First-principles data

Calculations on rhombohedral Co2CuSi4 (R-3m, No. 166) (NSP calculation) with r²SCAN yield a mean atomic volume of 12 Å^3/atom.
With r²SCAN, we obtain for a (11-20) slab of rhombohedral F3LiMg (R3c, No. 161) a specific surface energy of 0.9 J/m2.